{"formula": "TlInZnSiTe4", "sg": "#23", "xc": "HISS", "remark": "without LO-TO splitting", "ω_max(Γ) [1/cm]": 371}
{"formula": "TiTaCu2", "sg": "#187", "xc": "TM", "remark": "doubtful: the cell isn't fully relaxed", "enthalpy of formation [eV atom⁻¹]": 0.2}